Computed values

Crystal; Case; Method; Al–Se separation averaged over 4 neighbours of the defect's aluminum atom (64-site supercell, single-k-point sampling) [Å]
cubic ZnSe; Al_Zn–V_Zn, defect charge -1, Cs point symmetry; HSE06 at r2SCAN's lattice; 2.406